crystal	symmetry	system	theory	computed minimum direct band gap [eV]
(100) TiSi2C3 surface	Imm2	9.4 Å film	DFT-HSE06	1.761